Calculated properties

* reaction Ti(N(CH3)2)2(NH2)* → Ti(N(CH3)2)2* + NH2* on N/Ti-terminated TiN(100): rev-vdW-DF2 breaking Ti-N bond distance at the TS 3.31 Å, modulus of the imaginary harmonic frequency of the transition structure on a rigid slab 103 cm⁻¹, net adsorbate charge at the transition state from Bader analysis -0.54 e, ZPE difference between transition state and initial state -0.01 eV
* reaction Ti(CH3NCH2)(N(CH3)2)* → Ti(N(CH3)2)* + CH3NCH2* on Al-terminated γ-TiAl(110): rev-vdW-DF2 breaking Ti-N bond distance at the TS 3.69 Å, modulus of the imaginary harmonic frequency of the transition structure on a rigid slab 34 cm⁻¹, net adsorbate charge at the transition state from Bader analysis -1.46 e, ZPE difference between transition state and initial state -0.02 eV
* reaction Ti(N(CH3)2)2(Cp)* → Ti(N(CH3)2)(Cp)* + N(CH3)2* on Si-terminated C54-TiSi2(111): rev-vdW-DF2 breaking Ti-N bond distance at the TS 3.64 Å, modulus of the imaginary harmonic frequency of the transition structure on a rigid slab 52 cm⁻¹, net adsorbate charge at the transition state from Bader analysis -0.52 e, ZPE difference between transition state and initial state -0.07 eV